formula	symmetry	case	functional	remark	result
ZrFe3Ge2	P63/mmc	neutral iron vacancy (14-fold site), 36-atom cell, from the pure elements	DFT-r2SCAN	-	E_f 0.98 eV
LaRu2GeP	I4mm	(100) surface, 6.2 Å film	SG4	-	E_vac − EF 3.91 eV
MgI2	P3m1	tellurium at the iodine position (site 3 of 6), 1 in 24	DFT (LDA)	doubtful: it includes the strain energy of another functional's geometry	substitution energy E_sub 2.51 eV
La3RhAu	Cmcm	(1 1 0) face, 11.7 Å film	DFT-r2SCAN	-	specific surface energy 0.90 J m-2